DFT results

HfSSe/HfSe2 van der Waals bilayer in AbC AbC stacking, upper HfSSe layer with S facing HfSe2, Se facing vacuum and Hf in between, sites lettered from the bottom, anions in capitals, strained to a common lattice by optB86b-vdW (remark: not checked against measurements; sensitive to the choice of valence shells) → spacing of the atomic planes bounding the van der Waals gap 2.996 Å
bilayer of GaSe-type In2SSe (S-In-In-Se from the bottom) in AbbA BccB stacking, sites lettered from the bottom, anions in capitals by optB86b-vdW (remark: not checked against measurements; sensitive to the choice of valence shells) → spacing of the atomic planes bounding the van der Waals gap 2.967 Å
antiparallel-stacked CdBr2 bilayer in the AbC AcB configuration, sites lettered from the bottom, anions in capitals by DFT-LDA (remark: not checked against measurements) → spacing of the atomic planes bounding the van der Waals gap 3.024 Å, electrostatic potential jump from the vacuum below to the vacuum above 4.8 mV, interlayer shear mode (SM) frequency for rigid layers 13.6 cm⁻¹, interlayer breathing mode of rigid layers 26.8 cm⁻¹, V_top − V_bottom (mean electrostatic potential at each layer's atoms) 5.3 mV
a bilayer of WSSe (Se-W-S from the bottom) on WSSe (S-W-Se from the bottom) in AbA BcB stacking, under a vertical pressure of 1 GPa, sites lettered from the bottom, anions in capitals by r2SCAN+rVV10 (remark: not checked against measurements) → spacing of the atomic planes bounding the van der Waals gap 3.204 Å, electrostatic potential jump from the vacuum below to the vacuum above -47.0 mV, interlayer shear mode (SM) frequency for rigid layers 16.8 cm⁻¹, interlayer breathing mode of rigid layers 31.0 cm⁻¹, valence band splitting at the K point (top two bands) 59 meV, V_top − V_bottom (mean electrostatic potential at each layer's atoms) -45.2 mV
a bilayer of BiTeCl (Te-Bi-Cl from the bottom) on BiTeCl (Cl-Bi-Te from the bottom) in AcB CbA stacking, sites lettered from the bottom, anions in capitals by r2SCAN+rVV10 (remark: not checked against measurements) → spacing of the atomic planes bounding the van der Waals gap 3.395 Å, interlayer shear mode (SM) frequency for rigid layers 11.5 cm⁻¹, interlayer breathing mode of rigid layers 23.4 cm⁻¹
a bilayer of GaSe-type Ga2SSe (Se-Ga-Ga-S from the bottom) on GaS in AbbA BaaB stacking, sites lettered from the bottom, anions in capitals, strained to a common lattice by r2SCAN+rVV10 (remark: not checked against measurements) → spacing of the atomic planes bounding the van der Waals gap 3.277 Å, electrostatic potential jump from the vacuum below to the vacuum above -207.1 mV, interlayer shear mode (SM) frequency for rigid layers 14.6 cm⁻¹, interlayer breathing mode of rigid layers 29.1 cm⁻¹, electron transfer from the bottom layer to the top layer -0.23 ×10¹² cm⁻²
two-layer slab of CdI2-type CaBr2 stacked parallel as AbC AbC, sites lettered from the bottom, anions in capitals by DFT-LDA (remark: not checked against measurements) → spacing of the atomic planes bounding the van der Waals gap 2.980 Å, interlayer shear mode (SM) frequency for rigid layers 16.1 cm⁻¹, interlayer breathing mode of rigid layers 31.7 cm⁻¹
AP-InS/ZrSe2 with GaSe-type InS above ZrSe2, AbC AccA stacking, sites lettered from the bottom, anions in capitals, strained to a common lattice by rev-vdW-DF2 (remark: not checked against measurements; sensitive to the choice of valence shells) → spacing of the atomic planes bounding the van der Waals gap 2.997 Å